Computed values

[PET-OMat-S (machine-learned potential)] K3GaP2 [C2/c]: cell volume per atom = 38 Å3/atom
[PBE+D3(BJ)] In5PAs4 [I-4m2]: calculated energy gap = 0.0 eV
[GGA-PBEsol] Ti8CN3 [C222], under biaxial strain of +1% in the (001) plane: maximum distance from C to its first-shell neighbors = 2.082 angstrom, strain perpendicular to the (001) plane = -0.780 %
[GGA-PBEsol] Pb2SSe [P4/mmm]: C44 = 17.25 GPa
[GGA-PBE] GeSiN2O [P21], under biaxial strain of +3% in the (100) plane: maximum distance from Si to its first-shell neighbors = 1.758 angstrom, strain perpendicular to the (100) plane = -1.787 %
[PET-MAD-S 1.6 (machine-learned potential)] ScAlN2 [I-42d]: cell volume per atom = 12 Å3/atom
[GGA-PBEsol] PtPdGe2 [Pmc21], +2% uniaxial strain parallel to [001]: maximum distance from Pt to its first-shell neighbors = 3.019 angstrom, average lateral strain = -0.772 %
[MEAM (force field)] CoCu [P-6m2], under biaxial strain of +1.6% in the (10-10) plane: ΔE vs. the undeformed cell = 5.070 meV atom⁻¹, average in-plane stress (tensile positive) = 4.259 GPa
[GW (G0W0 from PBE)] Mg3ZnO4 [Pmmm]: calculated direct gap Eg,dir = 5.387 eV
[GGA-PBEsol] ScLaBiFeO6 [R3], -0.75% uniaxial strain along [0001] (remark: not the ground state): cell volume per atom = 13 Å3/atom
[LDA] Mg2ZnHgSTe3 [Pmm2], under biaxial strain of +1% in the (001) plane: reciprocal of the direction-averaged inverse hole effective mass = 0.561 mₑ
[GW (G0W0 from PBE)] GaN: calculated direct gap Eg,dir = 3.274 eV; vs expt.: band gap = 3.4 eV (bulk)
[LDA] Sr2LaRuO6 [R-3] (remark: doubtful: the gap is so narrow that the bands may be crossed or inverted): calculated energy gap = 0.1 eV
[GGA-PBE] Mn4O3S3 [R32], under biaxial strain of +1.5% in the (0001) plane: magnetic moment per atom = 0.0 μB/atom
[SevenNet-l3i5 (machine-learned potential)] ScFe2 [Fd-3m] (remark: without LO-TO splitting): top zone-centre optical mode = 341 cm^-1
[HSE06@PBE] Mg2LaTaO6 [R-3], +2% biaxial strain in the (0001) plane, other dimensions held: calculated direct gap Eg,dir = 5.888 eV